First-principles data

Q: What does PBEsol+D3 give for the Al_Sn defect in CdSnF6 (#148) (1/4 substitution) (remark: doubtful: it includes the strain energy of another functional's geometry)?
A: The energy of substitution is -1.16 eV.

Task: estimate the PET-MAD-S 1.6+D3(BJ) (machine-learned potential) result for the (100) surface of InGa4As5 (I-4) (4.6 Å film).
Answer: specific surface energy 1.23 J/m^2

Q: What does DFT (PBEsol) give for the W_Nb defect in Cr3Si-type Nb3Al (1/24 substitution)?
A: The lattice parameter along the a axis is 5.132 Å, the average nearest-neighbor distance at the 14-coordinate dopant site is 2.955 Å and the relative change in mean atomic volume is -0.443 %.

Task: estimate the DFT (PBE) result for the Ga_Ge defect (next to 1 Au, 3 Pt and 6 Zn) in PtAuZn2Ge2 (#160) (1/8 substitution) (remark: doubtful: it includes the strain energy of another functional's geometry).
Answer: energy of substitution -0.30 eV

Q: What does DFT (PBEsol) give for a (110) film of GaP (about 10 Å thick)?
A: The electron affinity is 4.46 eV.

Task: estimate the PET-OMat-S (machine-learned potential) result for Cu6GaSn (P-6m2).
Answer: ΔH_f -0.03 eV atom⁻¹

Q: What does DFT (PBE) give for Ba2SrSnHf4O12 (I4/mmm) (remark: doubtful: the cell and its end members may not have kept one structure)?
A: The ΔH_mix relative to BaSrHf2O6 (P4/mmm) and BaSnHf2O6 (P4/mmm) is -0.824 meV/atom.

Q: What does PW91 give for the (100) surface of Ta2NbC3 (C2/m) (20.0 Å film)?
A: The work function φ is 3.44 eV.

Task: estimate the vdW-DF-cx result for TaPO5(100) (#129) (t_film = 6.5 Å).
Answer: electron affinity 5.03 eV

Q: What does DFT (PBEsol) give for an ultrathin sheet of GeTiO3?
A: The valence band maximum below the vacuum level is 5.69 eV.

Task: estimate the SevenNet-l3i5 (machine-learned potential) result for Al2NP (#160).
Answer: cell volume per atom 14.8 Å3/atom

Q: What does HSE06@PBE give for a sheet of W2MoS4Se2 (Cm) (2 layers)?
A: The calculated smallest valence-to-conduction band gap at the same k-point is 2.114 eV.

Task: estimate the DFT (PBEsol) result for PbSnSeTe (#160) (remark: doubtful: the gap is so narrow that the bands may be crossed or inverted).
Answer: calculated smallest valence-to-conduction band gap at the same k-point 0.114 eV

Task: estimate the DFT (PBE) result for Ga3PAs2(100) (#44) (t_film = 3.9 Å) (remark: doubtful: it includes the strain energy of another functional's geometry).
Answer: specific surface energy 0.48 J/m^2

Q: What does DFT (LDA) give for NiCu5 (#12)?
A: The near-Fermi-level density of states (DOS, window half-width ≈ 0.2 eV) is 0.401 states/eV per atom.

Q: What does DFT (r2SCAN) give for the O_i^0 defect in WC-type NbN (#187) (calculated in a cell of 36 atoms)?
A: The largest displacement of a host atom is 0.147 Å.

Q: What does DFT (PBEsol) give for the v_Se^0 defect in Mg3HgS3Se (#6) (32-atom supercell, referenced to the pure elements)?
A: The E_form is 1.49 eV.

Q: What does DFT (PBEsol) give for ordered In1.5Al0.5O3 (#8)?
A: The electron effective mass is 0.19 m0.

Q: What does PET-OMAD-S (machine-learned potential) give for the (11-20) surface of MoSiC2 (P63mc) (4.7 Å film)?
A: The specific surface energy is 1.95 J/m^2.

Q: What does PET-OMat-S (machine-learned potential) give for P substituting for Si (site 4 of 7) in Ge5Si7 (P3m1) (1 in 21)?
A: The energy of substitution is 0.27 eV.

Q: What does DFT (PBEsol) give for ScAlCTe(11-20) (#160) (t_film = 15.2 Å)?
A: The electron affinity is 4.11 eV.

Q: What does PET-OMat-S (machine-learned potential) give for the Mo_Te^0 defect in ordered MoS1.5Te0.5 (#156) (24-atom supercell, referenced to the pure elements) (remark: doubtful: it includes the strain energy of another functional's geometry)?
A: The E_form is 3.46 eV.

Q: What does DFT (PBE) give for GaAlAsSb (R3m)?
A: The cell volume per atom is 26.7 Å3/atom.

Q: What does PET-OMat-S (machine-learned potential) give for PbGeCSi (#160)?
A: The bulk modulus is 71 GPa.

Task: estimate the DFT (PBE) result for the Ta_Mo defect (site 3 of 3) in ordered W0.25Mo0.75S2 (#25) (1/6 substitution).
Answer: calculated largest E_g near the Fermi energy 0.626 eV and calculated gap between the highest occupied and lowest unoccupied levels 0.000 eV

Task: estimate the DFT (PBE) result for the Sb_Mo defect in MoSTe (#186) (1/8 substitution) (remark: doubtful: it includes the strain energy of another functional's geometry).
Answer: energy of substitution 3.84 eV

Task: estimate the hybrid DFT (HSE06) result for KCdCl3(010) (#62) (t_film = 8.1 Å).
Answer: calculated smallest valence-to-conduction band gap at the same k-point 5.070 eV

Q: What does DFT (PBE) give for the Si_C defect in Zr3CN2 (#2) (1/4 substitution)?
A: The energy of substitution is 3.48 eV.

Q: What does DFT (r2SCAN) give for a (100)-oriented film of ordered W0.5Mo0.5Si2 (thickness ≈ 8 Å, indexed as {001} in the underlying tetragonal cell, As substituted for the outermost Si)?
A: The work function φ is 4.89 eV.

Q: What does DFT (r2SCAN) give for neutral S on the Re site in MoRe₃S₄Te₄ (No. 160) (48-atom cell)?
A: The near-Fermi-level density of states (DOS, window half-width ≈ 0.4 eV) is 0.289 states/eV per atom.

Task: estimate the PBE+D4 result for In2CO (#160).
Answer: near-Fermi-level density of states (DOS, window half-width ≈ 0.4 eV) 0.191 states/eV per atom

Task: estimate the DFT (PBE) result for ordered MnS0.5Te0.5(11-20) (#160) (t_film = 6.3 Å).
Answer: near-Fermi-level density of states (DOS, window half-width ≈ 0.2 eV) 0.474 states/eV per atom, spin polarization near the Fermi level 71.48 % and largest local magnetic moment (spin contribution) 4.312 μ_B